Calculated properties

Nb1 Si2 (P6_222, No. 180), vacancy-O pair (V_Nb–O_i) by r²SCAN (remark: not checked against measurements) → relative formation energy of O (most stable site = 0) under extreme Nb-rich conditions, at which a native defect forms at no energy cost 3.57 eV, relative formation energy of O (most stable site = 0) under extreme Si-rich conditions, at which a native defect forms at no energy cost 0.00 eV, relative formation energy of O (most stable site = 0) at chemical potentials midway between the two limits 0.88 eV
Ta2Si (I4/mcm), interstitial O next to a vacancy of Ta by RPBE (remark: not checked against measurements) → relative formation energy of O (most stable site = 0) under extreme Ta-rich conditions, at which a native defect forms at no energy cost 3.52 eV, relative formation energy of O (most stable site = 0) under extreme Si-rich conditions, at which a native defect forms at no energy cost 0.76 eV, relative formation energy of O (most stable site = 0) at chemical potentials midway between the two limits 1.71 eV